Task: estimate the HSE06 on r2SCAN geometries result for a Ga atom (bonded to 4 O; to 5 O without the defect; 2.49 Å from the defect) at an O vacancy holding one H (charge +1; as H on metal; the missing O was bonded to 2 Ga and 1 Zn; nearest metals Ga at 1.9 Å, Zn at 2.0 Å, Ga at 2.5 Å, Ga at 2.5 Å and Zn at 3.5 Å) in amorphous Ga-Zn mixed oxide with a molar Ga-to-Zn ratio of 2:1 (remark: such values missed their lab check; a learned potential made the glass; includes a lasting rearrangement of the glass).
Answer: NQCC C_Q for Ga-71 -20.3 MHz

Q: What does LAK on r2SCAN geometries give for a Ga atom (bonded to 4 O at 1.80 to 1.89 Å) (the higher in coupling of 2 such) in amorphous Ga-Zn mixed oxide with a molar Ga-to-Zn ratio of 5:1 (defect-free, quenched sample 4) (remark: such values missed their lab check; a learned potential made the glass)?
A: The NQCC C_Q for Ga-71 is 17.1 MHz.

Q: What does DFT (r2SCAN) give for a Ga atom (bonded to 4 O; 2.61 Å from the defect) at interstitial H (charge -1; as a hydroxyl; nearest metals In at 2.5 Å, Ga at 2.6 Å, Ga at 2.6 Å, In at 3.0 Å and Ga at 3.2 Å) in amorphous In-Ga mixed oxide with a molar In-to-Ga ratio of 1:5 (remark: such values missed their lab check; a learned potential made the glass; metals trap two of the electrons, and in HSE06 such forms are almost never as stable as charge +1)?
A: The NQCC C_Q for Ga-71 is 24.8 MHz and the EFG asymmetry parameter η is 0.19.